Calculated properties

Q: What does r²SCAN give for TiNbN2 [P63/mmc]?
A: The E_form is -1.60 eV per atom.

Task: estimate the r²SCAN result for Pt3AlO2 [P-3m1].
Answer: E_form -1.43 eV per atom